DFT results

## Ta2Cr3Fe (R-3m)
MS1 results
calculated band gap: 0.00 eV

## Y2ScZr3N6 (C2/m), (010)-oriented surface, d_slab = 4.9 Å
GGA-PBEsol results
calculated band gap: 0.00 eV

## MgMnF4 (C2/c)
vdW-DF2 results
calculated band gap: 2.39 eV

## Mo2SeTe3 (C2/m), freestanding sheet, layer count 2
HSE12 results
calculated band gap: 1.62 eV

## Nb5Cr4Al (P4/mmm), (110)-oriented surface, d_slab = 8.8 Å
HSE06 hybrid DFT results
calculated band gap: 0.00 eV

## ilmenite-type zinc metasilicate
HSE06 hybrid DFT results
calculated band gap: 5.93 eV

## AlSCl (P3m1)
SG4 results
calculated band gap: 3.55 eV

## Ta2IrAl3 (P63/mmc), (10-10)-oriented surface, d_slab = 8.9 Å
HSE06 hybrid DFT results
calculated band gap: 0.00 eV

## Sr3PdP4 (Immm), (100)-oriented surface, d_slab = 11.5 Å
r2SCAN+SOC results
calculated band gap: 0.00 eV

## Y2Ni6B (Fm-3m), (111)-oriented surface, d_slab = 4.5 Å
GGA-PBEsol results
calculated band gap: 0.00 eV

## Cu3ZnAl2 (Imma)
r2SCAN+rVV10 results
calculated band gap: 0.00 eV

## Ti3C (Immm), (100)-oriented surface, d_slab = 9.1 Å
PBEsol+DMFT results
calculated band gap: 0.00 eV

## zirconium tritelluride (P21/m), freestanding sheet, layer count 3
HSE06+D3(BJ) results
calculated band gap: 0.00 eV
measured: bulk ZrTe3 (monoclinic, P21/m): band gap = 0 eV (a metal, no gap)

## La2NiSb (Pnma), (010)-oriented surface, d_slab = 11.2 Å
HSE12s results
calculated band gap: 0.00 eV

## TiSb2P2 (Amm2)
HSE06 hybrid DFT results
calculated band gap: 0.00 eV

## Cu2GeSTe2 (Cm)
rMS-RPBEl results
calculated band gap: 0.00 eV

## AgCuO2 (P21/c)
DFT-LDA results
calculated band gap: 0.00 eV

## Ag4SnSe5 (I4/m)
HISS results
calculated band gap: 0.00 eV

## anatase titania (I41/amd), (101)-oriented surface, d_slab = 14.0 Å
HSE12s results
calculated band gap: 4.31 eV
measured: bulk TiO2 (anatase, I41/amd): band gap = 3.2 eV

## Cs2NaScH6 (Fm-3m), (110)-oriented surface, d_slab = 12.5 Å
WC results
calculated band gap: 2.39 eV

## SrPdTe (P-6m2), (11-20)-oriented surface, d_slab = 9.2 Å
sX-LDA results
calculated band gap: 1.01 eV

## GdPdSb, (10-10) film, about 8 Å thick
HSE06 hybrid DFT results
remark: doubtful
calculated band gap: 0.21 eV

## Y2GaSnGe (Cm)
HSE06 hybrid DFT results
calculated band gap: 0.00 eV

## Au3ZnSn3 (R-3)
r2SCAN+SOC results
calculated band gap: 0.00 eV